Computed values

* reduced-density amorphous InGaZnO4 (ρ = 5.24 g cm⁻³), In atom (with a share of the trapped electrons; neighbours O at 2.10, 2.20 and 2.29 Å; nearest metal In at 2.74 Å; 4.5 Å from the defect) at interstitial H (charge -1; as a hydroxyl; nearest metals Zn at 2.6 Å, In at 2.7 Å, In at 2.7 Å, Ga at 3.0 Å and Ga at 3.3 Å): LAK on r2SCAN geometries (remark: such values missed their lab check, which had only other elements; a learned potential made the glass; metals trap two of the electrons, and in HSE06 such forms are almost never as stable as charge +1; includes a lasting rearrangement of the glass) ¹¹⁵In quadrupolar coupling constant C_Q -432 MHz, EFG asymmetry parameter η 0.23